Crystal & Space group & System & Functional & Remark & Result \\
\hline
TiGeO$_4$ & Cmmm & constrained to the HfGeO$_4$ lattice & PBEsol & - & minimum optical phonon frequency ω$_{min}$ at the Γ point (imaginary modes negative) -146.7 1/cm \\
O1-NiO2 & P-3m1 & -0.8% uniaxial strain along [1-100] & HSE06+D3 & - & a 2.745 angstrom; density 4.993 g/cm^3; average distance from each atom to its closest neighbor 1.841 angstrom; minimum first-shell coordination distance d$_{min}$ of Ni 1.841 angstrom; distance from nickel to the furthest atom in its first coordination sphere 1.846 angstrom; average strain perpendicular to the loading direction 0.188 % \\
AlB$_2$N$_3$ & Cm & at 12 GPa & HSE06 & - & calculated band gap 3.90 eV \\
Zr-Ag-Al-Ga compound Zr$_4$Ag$_4$AlGa$_3$ & Imm2 & - & HSE06 & doubtful: the cell and its end members may not have kept one structure & mixing enthalpy with respect to P$\bar{6}$m2 ZrAgAl and P$\bar{6}$m2 ZrAgGa -0.158 meV atom⁻¹ \\